DFT results

crystal, space group, case, theory, remark, result
cubic InP, "F-43m, cubic", "Cl hopping between interstitial positions, path: the lowest for long-range travel, charge -1", GGA-PBEsol, -, Em 0.85 eV
In-Ga-O in the amorphous phase (In:Ga at. ratio 3:1), -, "O atom (neighbours In at 2.09 Å (which has 5 O), In at 2.15 Å (6 O), In at 2.15 Å (6 O); 3.99 Å from the defect) at interstitial H (charge -1; as H on metal; nearest metals Ga at 1.6 Å, Ga at 2.9 Å, In at 2.9 Å, In at 3.0 Å and Ga at 3.2 Å)", HSE06 ΔSCF on r²SCAN geometries, "not checked against measurements; a learned potential made the glass; usually not the lowest form at this charge; without the cell's charged background, about 0.2 eV higher per unit of positive charge", O 1s core-level shift (CLS) from the mean O binding energy in the pristine film -0.51 eV
TaSi2, P6222, interstitial H next to a vacancy of Ta, RPBE, not checked against measurements, "ΔEf relative to the most stable H site (Ta-rich limit set by E_f = 0 for a native defect) 3.42 eV; ΔEf relative to the most stable H site (Si-rich limit set by E_f = 0 for a native defect) 0.00 eV; E_f − E_f,min for H sites at mid-range chemical potentials 1.35 eV"
the aqueous equilibrium [Ag(SO4)(H2O)3]⁻ ⇌ [Ag(SO4)(OH)]²⁻ + 2 H2O + H⁺, -, "ligand, in any protonation state: sulfate", PBE0-D3(BJ)/SMD//B3LYP-D4 with 12 explicit outer waters, the same calculation in ωB97M-V/SMD missed its lab check; the method's mean absolute error on like measurements is 2.2 log units, acid dissociation exponent at 25 °C 8.0
palladium silicide (PdSi), "Pnma, orthorhombic", "isolated 1.38 nm thick (010) slab, 8 atomic layers", r²SCAN, -, "relaxed interlayer spacing d_1,2 (layers numbered from the top) 1.564 Å; relaxed interlayer spacing d_2,3 (layers numbered from the top) 1.731 Å; relaxed interlayer spacing d_3,4 (layers numbered from the top) 1.710 Å"
w-AlN, -, "pair made of Al-site Y and a vacant N site, charge +1", r²SCAN, such values missed their lab check, "N 1s BE(defective) − BE(pristine), initial state only, 2-atom mean for the lower-valued of 2 kinds of site at 2.6 Å from the defect centre 0.10 eV; initial-state N 1s core-level binding energy shift relative to the pristine crystal for an atom 2.6 Å from the defect center (higher value of 2 inequivalent site types at that distance) 0.19 eV; initial-state N 1s core-level binding energy shift relative to the pristine crystal for an atom 2.8 Å from the defect center 1.18 eV; N 1s BE(defective) − BE(pristine), initial state only, 2-atom mean for the lower-valued of 2 kinds of site at 3.2 Å from the defect centre 0.74 eV; N 1s BE(defective) − BE(pristine), initial state only, 2-atom mean for the higher-valued of 2 kinds of site at 3.2 Å from the defect centre 0.82 eV; initial-state chemical shift of the N 1s binding energy with respect to the defect-free host, averaged over 2 atoms located 3.6 Å from the center of the defect 0.66 eV"
bare zinc-blende ZnS(110), -, "surface Zn atom (bonded to 3 S, and to Cl of the adsorbate; 0.3 Å below the adsorbate-free surface's top heavy atom) beside intact adsorbed HfCl4, coverage 0.82 per nm²", r²SCAN on r²SCAN+rVV10 geometries, -, "Q_Bader of Zn (ground state) 0.97 e; Q_Bader of Zn (final state, incl. core-hole charge) 1.47 e"
N vacancy near the interface of SiO2 on Si3N4 (model 2), -, "4.9 Å into the amorphous Si3N4 from interface 2, at a site bonded to 3 Si", TASK, one site in one model; the carrier is trapped on other atoms nearby; its rebonding leaves an atom further out short of a bond; the same calculation in HSE06 missed its lab check, defect effective U parameter centered on charge state +2 -0.74 eV
"initially bare tetragonal SrTiO3(001), TiO2-ended, after replacing 0.8 O per nm² by 2 F each", -, "reaction O(surface) + 2 HF(g) → 2 F(surface) + H2O(g), 1.21 nm² cell", r²SCAN+rVV10, not checked against measurements, mean differential reaction energy over the range from zero to this coverage -2.62 eV
gas-phase abstraction SiH(N(CH3)2)3 + F → Si(N(CH3)2)3 + HF, -, -, ωB97M-V//ωB97X-D3(BJ), -, 298 K reaction enthalpy -159.6 kJ mol⁻¹; reaction free energy ΔG at 100 °C and 1 bar -172.6 kJ mol⁻¹; reaction free energy ΔG at 200 °C and 1 bar -175.8 kJ mol⁻¹; reaction free energy ΔG at 300 °C and 1 bar -178.9 kJ mol⁻¹; reaction free energy ΔG at 400 °C and 1 bar -181.9 kJ mol⁻¹
alpha-Al2O3, -, "pair made of Al-site Ge and Al-site Zr, charge -1, spin 1/2, about C3 symmetry", DD-PBE0 on HSE06 geometries, -, combined contribution of all aluminum atoms to the net spin magnetisation 0.01 electrons; combined contribution of all germanium atoms to the net spin magnetisation 0.41 electrons; combined contribution of all oxygen atoms to the net spin magnetisation 0.38 electrons; combined contribution of all zirconium atoms to the net spin magnetisation 0.19 electrons
the second intermediate in the aqueous cleavage of the Ti-O bond of Ti(OH)F2-OTi(OH)3 (a cluster model of TiO2) by HF2⁻, -, "3 further explicit waters, etchant at 1 mol/L, a path on which the metal first binds the new group; at this point: with the bond whole and a new group other than water on the metal", B3LYP-D4/C-PCM, -, Ti-O bond distance (bond to the leaving group) 1.743 Å
monoclinic ZrO2, -, "O-site Se, charge -1, spin 1/2, on the O site with 3 Zr at a mean 2.09 Å, about C1 symmetry, nucleus: Zr with 7 O at 2.04 to 2.34 Å and 1 Se at 3.42 Å, 4.03 Å from the atom with the most spin", r²SCAN on HSE06 geometries, -, atomic spin population (Voronoi partitioning) 0.033 electrons
gas-phase dissociative ionization e⁻ + SiI(NMe2) → SiI + NMe2⁺ (rearranged) + 2 e⁻, -, -, PBE0-D3(BJ)//ωB97X-D3(BJ), not checked against measurements, 0 K thermochemical threshold energy 9.66 eV
Sn-for-Ti substitution in amorphous Ti38B25N37, -, mean over sites, PBEsol on r²SCAN geometries, not checked against measurements; a learned potential made the glass; some hops don't start from their lowest state; sites were chosen for an easy hop of the host's atom, barrier to jump into a neighbouring Ti vacancy 0.18 eV
pristine Ta(110), -, "adsorbed product of the step GaMe3 → GaMe2* + Me*, coverage 0.81 per nm²", r²SCAN on r²SCAN+rVV10 geometries, the product may have lower forms, work function with the adsorbate present 4.25 eV
reaction Si3H8* → SiH3SiH2SiH2* + H* on Si-terminated MnP-type RhSi(011) (axes b < a < c) precovered with 4.4 PF3 per nm², -, 1.58 nm² cell, harmonic transition-state theory on optB88-vdW//rev-vdW-DF2, the same calculation in rev-vdW-DF2 missed its lab check on clean surfaces' barriers; the saddle has no imaginary mode on a rigid slab; any barrier to entering the layer is left out, "log10 of the reactive sticking coefficient at 300 °C, neglecting site blocking by the layer -2.6"
SiH3SiH2SiH2 adsorbed on Si-terminated CoSi2(111) precovered with 2.7 Me-amd per nm², -, "1.49 nm² cell, Me-amd: N,N'-dimethylacetamidinate", r²SCAN+rVV10//rev-vdW-DF2, the same calculation in rev-vdW-DF2 missed its lab check on clean surfaces; the layer has a lower arrangement that the search missed, ΔE_form (ref. SiH4(g) and H2(g)) -0.78 eV
β-Si3N4(0001) with 6.0 NH2 and 6.0 NH per nm², -, "band of the N-H stretch of hydrogen-bonded NH bonded to two Si (the higher in wavenumber of 2 such; one mode per cell) at the reacting site after the step N-H* + SiHCl3 → N-SiHCl2* + HCl, 1.5 nm² cell", r²SCAN+rVV10, such values missed their lab check in r2SCAN+rVV10; the product may have lower forms, harmonic vibrational frequency 3312 cm⁻¹; harmonic frequency with H replaced by D 2420 cm⁻¹
hydrogen interstitial (H_i) in a-In-Ga-Zn-O with In:Ga:Zn = 4:1:1, -, 174-atom sample no. 2, DD-PBE0 + transition-state theory with r²SCAN prefactors, "a learned potential made the glass; the activation energy is too high, to judge by measurements", base-10 logarithm of the defect diffusivity in cm²/s at 100 °C in the +1 charge state -17.7; base-10 logarithm of the defect diffusivity in cm²/s at 200 °C in the +1 charge state -14.4; base-10 logarithm of the defect diffusivity in cm²/s at 300 °C in the +1 charge state -12.2
"otherwise clean Si0.5Ge0.5(001)-2×1, strained to the lattice of Si (−2.0%)", -, "reaction In(CH3)2* → InCH3* + CH3* (decomposition of an adsorbed fragment; the group's CH3 moves to a surface Si atom that is three or more bonds from its site, and its In atom bonds to a surface Si atom that is two bonds from its site) at the two atoms of one dimer (Si-In(CH3)2 and Si-CH3), 2.36 nm² cell", rev-vdW-DF2//r²SCAN+rVV10, "r2SCAN+rVV10 missed its lab check on barriers; a state with two lone dangling bonds may have a lower, spin-polarized form; one random arrangement of the alloy", "E_act, measured from the start of the reaction coordinate 0.13 eV; barrier for the reverse reaction 1.16 eV"
bare RuO2(110), -, "ordered monolayer of the phosphonic acid C12H27O3P (R-PO(OH)2 → RPO3H* + H*, R = dodecyl, H* on a surface anion)", r²SCAN+rVV10 on rev-vdW-DF2 geometries, "this kind of calculation missed its lab check; r2SCAN+rVV10's magnetism here may be an artefact; at one density or more, not every molecule is bonded to the surface; at one density or more, protons moved, so the layer isn't quite the equation's product; at one density or more, without spin, though the layer may be magnetic; at one density or more, a proton has passed between the heads, so the equation gives their average form", SAM packing density with the lowest energy per adsorbate (2.55 vs 3.4 vs 5.1) 2.55 molecules/nm²
3C-SiC, F-43m, "Sc on Si's site, net spin 1 μB at charge 0 and 0 μB at charge -1", r²SCAN, such values missed their lab check, "effective mode energy in charge state 0, one-dimensional 0/-1 configuration coordinate 42 meV; E(q = -1, Req of q = 0) − E(q = -1, Req of q = -1) 0.41 eV; S (q = -1, from the q = 0 geometry) 7.5; effective mode energy in charge state -1, one-dimensional 0/-1 configuration coordinate 48 meV; free-to-bound emission linewidth at 0 K (electron capture in charge state 0) 0.39 eV"
monoclinic HfO2, -, "pair made of O-site C and Hf-site Sc, charge +2, spin 1/2, on the O site with 3 Hf at a mean 2.08 Å, about C1 symmetry, nucleus: Hf with 7 O at 2.07 to 2.21 Å, 2.9 Å from the atom with the most spin", HSE, the isotropic part lacks core polarization, smallest-magnitude principal value of the ¹⁷⁷Hf hyperfine tensor 15.8 MHz; ¹⁷⁷Hf principal hyperfine coupling constant (middle by magnitude) 16.0 MHz; ¹⁷⁷Hf HFC principal value Aii (greatest in magnitude) 21.9 MHz
amorphous oxide with a metal composition of In:Ga:Zn = 3:1:1, -, "Zn atom (bonded to 6 O at 2.00 to 2.39 Å), defect-free, quenched sample 8", HSE06 on r²SCAN geometries, such values missed their lab check; a learned potential made the glass, ⁶⁷Zn quadrupole coupling constant (C_Q) -17.5 MHz
reduced-density amorphous InGaZnO4 (ρ = 4.75 g cm⁻³), -, "O atom (neighbours Ga at 1.83 Å (which has 4 O), Ga at 1.93 Å (5 O), Ga at 1.99 Å (5 O); 2.71 Å from the defect) at an O vacancy (charge +2; the missing O was bonded to 1 In and 2 Ga; nearest metals In at 2.0 Å, Ga at 2.7 Å, Ga at 3.0 Å, Ga at 3.2 Å and Ga at 3.7 Å), 1 eV broadening, energy scale calibrated to ZnO's measured peak", r²SCAN with a full core hole, such values missed their lab check; a learned potential made the glass; includes a lasting rearrangement of the glass, "leading-edge position of the O K-edge XAS at σ_abs = 0.25 Mb 532.15 eV; O K-edge XAS intensity-weighted average energy (IWAE, 528–548 eV) 538.88 eV; O K-edge XANES peak energy (peak 1 of 4) 534.9 eV; O K-edge XAS peak position (peak 2 of 4) 537.1 eV; photon energy at the 3rd of 4 O K-edge absorption maxima 540.3 eV; 4th peak energy in O K-XANES (of 4 peaks) 544.5 eV"
monoclinic (P21/c) ZrO2 with N on 1.56% of the anion sites and H on 1.56% of the anion sites, -, "stress-free, Zr32O62NH cell", GGA-PBEsol, not checked against measurements, shortest pseudocubic lattice parameter 5.134 Å; intermediate pseudocubic lattice constant 5.204 Å; longest pseudocubic lattice constant 5.301 Å
Rh, "Fm-3m, cubic", "Cu_Rh + O_i defect complex, 108-site supercell", PBEsol on rescaled r²SCAN geometries, not checked against measurements, binding energy Eb in the most energetically favorable arrangement identified (positive values indicate attraction) 0.374 eV
cubic GaAs, -, "Ga-site Ag, charge -1, spin 1/2, about C1 symmetry, nucleus: As with 3 Ga at 2.40 to 2.44 Å and 1 Ag at 2.51 Å, 4.06 Å from the atom with the most spin", HSE, sensitive to the k-mesh, arsenic-75 quadrupolar coupling constant CQ -66.0 MHz; asymmetry parameter of the electric-field-gradient (EFG) tensor 0.34; atomic spin population (Voronoi partitioning) 0.094 electrons; s-orbital spin population in the atom's PAW sphere 0.003 electrons; p-orbital spin population in the atom's PAW sphere 0.051 electrons; d-orbital spin population in the atom's PAW sphere 0.001 electrons
pristine GaP(110), -, "reaction H2Se(g) → SeH* + H* (dissociative adsorption; SeH goes to the Ga atom and H to the P atom) at two bonded surface atoms (bare Ga and bare P), 1.25 nm² cell", r²SCAN+rVV10, charges from the smooth valence density, net charge on the reacting P atom from Bader analysis of the transition state -0.73 e; net charge on the reacting Ga atom from Bader analysis of the transition state 0.87 e; net charge on the reacting Se atom from Bader analysis of the transition state -0.16 e; net charge on the reacting H atom from Bader analysis of the transition state 0.08 e
α-quartz SiO2(10-10) at 7.6 vicinal silanol groups/nm², -, "etch step (*O)3Si(OH) + HF(g) + H2O(g) → (*O)3SiF + H2O(g) + H2O(g) (HF replacing OH, with H2O as the proton's relay), 1.31 nm² cell", rev-vdW-DF2//r²SCAN+rVV10, r2SCAN+rVV10 missed its lab check on barriers; the saddle may be that of another motion, "E(TS) − E(adsorbed reactants) 1.26 eV; TS energy relative to isolated reactants -0.08 eV; Ea,rev (from adsorbed products) 1.20 eV; largest forward energy span between any two states of the reaction profile, including desorption 1.42 eV"
Co, "P6_3/mmc, hexagonal", "ledge along [-12-10] characteristic of vicinal planes tilted towards (0001) from the (10-11) face, unreconstructed, terrace ending in a close pair of planes, one layer high, from the vicinal (20-23) surface with terraces 10.0 Å wide, second lowest-energy edge termination in PBEsol, whose least coordinated atom is Co with 7 neighbours", GGA-PBEsol, -, E_step(unrelaxed) − E_step(relaxed) per step period 68 meV; additional missing neighbours per period along the step compared with the terraces (within 2.92 Å) 1.44; period along the step edge 2.45 Å; step height h 1.87 Å